Simulation summary

Crystal  Space group  Case  Theory  Computed electronic band gap [eV]
Au2HgSiS4  I-42m  -  MS1  0.00
Zr2Ti2PbSb  I4mm  -  HSE12s  0.00
MgIn8  I4/mmm  -  PBEsol+D3(BJ)  0.00
Zn₃InAlS₆  R3m, #160  in the unit cell of Zn₃GaAlS₆  HSE06+D3(BJ)  1.17